DFT results

1. silicon ditelluride (SiTe₂) (I4/mcm, no. 140), 1.5 GPa: r2SCAN volume per atom 25.9 Å³ per atom
2. MgCd2Sn2S5 (R-3m), on the lattice of MgCd2Sn2Se5: LDA computed direct gap Eg,dir 0.595 eV